DFT results

Ca3Ru2O9 [P-1] by DFT-HSE06 => calculated smallest direct band-gap energy E_g,dir 1.81 eV, calculated band gap with SOC 1.72 eV
zircon thorium germanate by r2SCAN+rVV10 => calculated E_gap 4.67 eV